Calculated properties

compound & space group & case & method & result \\
\hline
LaCaSrSbO6 & Pc, no. 7 & - & r2SCAN & hull distance 0.0 meV atom⁻¹; cohesive energy (E_coh) 5.66 eV/atom; theoretical density 5.70 g/cc; formation enthalpy with spin-orbit coupling -2.916 eV/atom \\
perovskite ScNdO3 & - & - & r2SCAN & phonon cutoff frequency 669 cm^-1; average phonon frequency 325 cm^-1; first-moment Debye temperature 623 K; largest phonon band gap 59 cm^-1; zero-point energy 60.4 meV atom⁻¹; cV(298 K) 0.420 J/g·K \\
Sn2LaLi & Cmcm, no. 63 & - & PBEsol + SOC & intraband plasma frequency Ωp 2.9 eV; root-mean-square Fermi velocity 0.52 ×10⁶ m/s; ω_log 8.5 meV; root-mean-square phonon energy ħω_2 weighted by electron–phonon coupling 13 meV; EPC constant λ × second moment of the phonon energy ⟨ω²⟩ 60 meV²; median phonon energy weighted by α²F(ω)/ω 8.5 meV \\
UBa3TlS6 & R-3c, no. 167 & at 600 K & r²SCAN+rVV10 & lattice thermal conductivity along the a axis within a single 100 nm grain 0.54 W/(m K); κL along b in a single 100 nm grain 0.54 W/(m K); κL ∥ c (within one 100 nm grain) 0.58 W/(m K) \\